Simulation summary

r2SCAN ΔSCF on r2SCAN+rVV10 geometries predicts that an F atom (bonded to Hf, and to Si of the surface) of intact adsorbed HfF4 on dried non-crystalline SiO$_{2}$ with strained, surface-exposed Si and free OH at an areal density of 1.4 nm⁻² (0.69 nm⁻² coverage) (remark: its lab check passed, but had no case like this; one small patch, and a learned potential made the glass; the surface is metastable, as it has a lower form; partly dissociated, with a bond stretched by over 18%; at best metastable, as a reacted form is lower) has a F 1s core ionization energy (relative to the vacuum level of the surface with no adsorbate, calibrated using one experimental peak) of 692.78 eV.
PBEsol ΔSCF on r2SCAN+rVV10 geometries predicts that an F atom (in F3Si; bonded to Si, and to Al of the surface) of reacted SiF4 (split into F3Si (on Al, F and O) and F (on Al)) on amorphous Al2O3 with 7.2 F per nm² (coverage 0.90 per nm²) (remark: its lab check passed, but had no case like this; one small patch, and a learned potential made the glass; the surface is metastable, as it has a lower form; other products may be lower) has a F 1s core ionization energy (relative to the vacuum level of the surface with no adsorbate, calibrated using one experimental peak) of 693.40 eV.
HSE06 ΔSCF on r2SCAN+rVV10 geometries predicts that a surface F atom (bonded to Hf; 0.5 Å below the adsorbate-free surface's top heavy atom) beside intact adsorbed acetic acid on fluorinated m-HfO$_{2}$($\bar{1}$11) at a coverage of 18.3 F atoms nm⁻² (0.76 nm⁻² coverage) (remark: its lab check passed, but had no case like this; the surface is metastable, as it has a lower form; a bond of the surface opens) has a F 1s core ionization energy (relative to the vacuum level of the surface with no adsorbate, calibrated using one experimental peak) of 691.16 eV.
r2SCAN ΔSCF on r2SCAN+rVV10 geometries predicts that an F atom (in C5H3F6O2; bonded to C; one of 6 alike) of reacted hexafluoroacetylacetone (enol) (turned into C5H3F6O2 (with H from the slab, on Si)) on Si(111):H with a single H on every topmost Si atom (0.87 nm⁻² coverage) (remark: its lab check passed, but had no case like this; other products may be lower) has a F 1s core ionization energy (relative to the vacuum level of the surface with no adsorbate, calibrated using one experimental peak) of 692.78 eV.
PBEsol ΔSCF on r2SCAN+rVV10 geometries gives an F atom (bonded to Ru of the surface; F-surface Ru 2.01 Å) of reacted ClF3 (split into ClF2 (on Ru) and F (on Ru)) on Ru(0001) with 1 ML of H in fcc sites (0.99 nm⁻² coverage) (remark: its lab check passed, but had no case like this; other products may be lower) a F 1s core-electron binding energy (CEBE) from E$_{F}$ on a scale anchored to one measured line of 682.15 eV.